crystal & space group & system & theory & result \\
\hline
Ca2N (11-20) surface & R-3m & film 8.9 angstroms in thickness & DFT (PBEsol) & average nearest-neighbor distance ⟨dNN⟩ 2.265 angstrom; distance between the top and bottom atomic planes of the slab 7.052 angstrom; smallest interatomic separation 2.185 angstrom \\
wolframite InTaO4 (010) surface & - & film 5.8 angstroms in thickness & DFT (PBEsol) & surface formation energy 0.9 J/m^2 \\
BPS4 & I-4 & Ge dopant on a B site, 1/5 substitution & r2SCAN meta-GGA & ΔE_sub 1.8 eV \\
CsLiAu2S2 & C2/m & - & mBJ & directionally averaged hole effective mass (harmonic mean) 1.481 mₑ \\
chalcopyrite NaPN2 & I-42d & - & DFT (PBEsol) & calculated smallest direct gap 4.800 eV \\
ordered Mg2Si0.25Ge0.75 & Pm-3m & - & PET-OMat-S (machine-learned potential) & transverse elastic wave velocity in the polycrystal 3.799 km s⁻¹; Debye temperature (elastic) 447.3 K \\
TaGe2 (0001) surface & P6222 & film 9.0 angstroms in thickness & rVV10 & electronic DOS in a window of about ±0.2 eV centered on the Fermi energy 0.683 states/eV per atom \\
HfVS4 & C2/m & sheet, 1 layer & HSE06 hybrid DFT & largest single-site spin moment (m_max) 0.996 Bohr magnetons \\